Computed values

Task: estimate the DFT (PBEsol) result for Ge₂O₃ in P2₁/c.
Answer: average electron effective mass 0.89 m₀

Q: What does DFT (PBEsol) give for Cu₄ICl₃ in P4̄3m (-2% biaxial strain in the (111) plane)?
A: The average electron effective mass is 0.19 m₀.

Task: estimate the DFT (PBEsol) result for Cs₄Au₆S₅ in P31m (at 0.5 GPa).
Answer: average electron effective mass 0.62 m₀

Task: estimate the r2SCAN+D3(BJ) result for demicheleite-(Cl) (BiSCl) in Pnma (+0.5% biaxial strain in the (001) plane).
Answer: average electron effective mass 0.70 m₀

Task: estimate the GLLB-SC result for zinc telluride in P6₃mc (+1.5% uniaxial strain along [11-20]).
Answer: average electron effective mass 0.11 m₀
As measured, unstrained ZnTe (F-43m) has an electron mass of 0.12 m_e (average weighted mass).

Task: estimate the DFT-LDA result for BaGeCO in P3m1 (remark: doubtful).
Answer: average electron effective mass 0.62 m₀

Q: What does WC give for InYO₃ in P3m1?
A: The average electron effective mass is 0.30 m₀.

Task: estimate the rev-vdW-DF2 result for GaSc₃O₆ in R3 (+2% biaxial strain in the (0001) plane).
Answer: average electron effective mass 1.97 m₀

Q: What does PBE+D3(BJ) give for CuGaSTe in I2₁2₁2₁ (-2.4% biaxial strain in the (010) plane, other dimensions held)?
A: The average electron effective mass is 0.08 m₀.

Task: estimate the vdW-DF-cx result for Li₂TaNbO₆ in R3 (-0.75% biaxial strain in the (11-20) plane).
Answer: average electron effective mass 1.10 m₀

Q: What does DFT (PBEsol) give for MgZn₃O₄ in P3m1 (-3.6% biaxial strain in the (0001) plane) (remark: doubtful: the differences between the cells may be largely numerical noise or rounding)?
A: The average electron effective mass is 0.20 m₀.

Task: estimate the revPBE result for MgCd₂ZnSe₄ in Imm2.
Answer: average electron effective mass 0.11 m₀

Q: What does mBJ give for GeZr₂O₆ in C2 (+1.5% uniaxial strain along [001], other dimensions held)?
A: The average electron effective mass is 1.99 m₀.

Q: What does DFT (PBEsol) give for Pb3CdTe4 in R-3m (remark: doubtful: the gap is so narrow that the bands may be inverted)?
A: The average electron effective mass is 0.13 m₀.

Task: estimate the PBE+D3 result for InAlN2 in R3m.
Answer: average electron effective mass 0.12 m₀

Task: estimate the DFT (PBE) result for chalcopyrite AGSe (remark: doubtful: the gap is so narrow that the bands may be inverted).
Answer: average electron effective mass 0.04 m₀

Task: estimate the PBE+U result for HfTi3O8 in P2/m (remark: doubtful).
Answer: average electron effective mass 0.85 m₀

Q: What does DFT (PBE) give for Ta₃NbO₁₀ in Pm (-2.4% biaxial strain in the (001) plane)?
A: The average electron effective mass is 0.60 m₀.

Q: What does PBEsol+U give for Ba3Ti2SnO9 in Cmmm (at 2.5 GPa) (remark: doubtful)?
A: The average electron effective mass is 1.39 m₀.

Task: estimate the DFT (PBE) result for Sr₂SnZrO₆ in Amm2 (at 8 GPa).
Answer: average electron effective mass 0.33 m₀

Task: estimate the PBE+D3 result for AuBr in P42/ncm (+1.2% biaxial strain in the (001) plane).
Answer: average electron effective mass 0.67 m₀

Task: estimate the DFT (PBEsol) result for InGa2Al3N6 in P3m1.
Answer: average electron effective mass 0.25 m₀

Task: estimate the DFT (PBEsol) result for SnGePbSiO₈ in Imm2.
Answer: average electron effective mass 0.17 m₀

Task: estimate the PBE+D3(BJ) result for Sn₃S₄Se₂ in Cm (-1.5% biaxial strain in the (001) plane) (remark: doubtful).
Answer: average electron effective mass 0.33 m₀

Q: What does PBE+U give for Cu₄NCl in P4̄3m?
A: The average electron effective mass is 0.44 m₀.

Q: What does DFT (PBEsol) give for ScInN₂ in P3̄m1?
A: The average electron effective mass is 0.39 m₀.

Q: What does DFT (PBE) give for yttrium oxyorthogermanate in C2/c (+0.8% biaxial strain in the (001) plane)?
A: The average electron effective mass is 0.47 m₀.

Q: What does PBE+D3(BJ) give for calcium bromide chloride in P2/m?
A: The average electron effective mass is 0.80 m₀.

Task: estimate the r2SCAN meta-GGA result for NaSbF4 in R-3m (remark: doubtful).
Answer: average electron effective mass 1.46 m₀

Q: What does rev-vdW-DF2 give for Mg₂CdSnO₄ in Pm (at 4 GPa) (remark: doubtful: the cells may differ in a second way, such as a distortion that only some of them made, so their differences needn't come from the stated change)?
A: The average electron effective mass is 0.52 m₀.

Q: What does r2SCAN meta-GGA give for CaMg₂Bi₂ in P3̄m1 (remark: doubtful)?
A: The average electron effective mass is 0.07 m₀.

Q: What does DFT (PBEsol) give for GeSi2N4 in P21/m (+2% biaxial strain in the (001) plane) (remark: doubtful: the result may have an error that comes from the set-up or the analysis)?
A: The average electron effective mass is 0.45 m₀.